Calculated properties

## Pd migration along the hcp Ru (11-22)[1-100] symmetric tilt GB
RPBE results
remark: the same calculation in r2SCAN missed its lab check
migration barrier of the pair of substitutional Pd and a vacancy on Ru sites (along [1-100]): 2.02 eV
migration barrier of the pair of substitutional Pd and a vacancy on Ru sites (along [11-2-3]): 1.30 eV